Calculated properties

Calculations on Cu27Pb2Sn24Sb4 (space group R-3m) with r2SCAN meta-GGA yield a crystal density of 8.22 g cm⁻³, an energy above the convex hull of competing phases of 25 meV per atom, an energy of cohesion of 3.48 eV per atom and a N(E_F) of 0.35 per eV per atom.
Calculations on Co7GeSi17 (space group P21/m) with r2SCAN meta-GGA yield a crystal density of 4.71 g cm⁻³, an energy above the convex hull of competing phases of 38 meV per atom, an energy of cohesion of 4.95 eV per atom and a N(E_F) of 0.27 per eV per atom.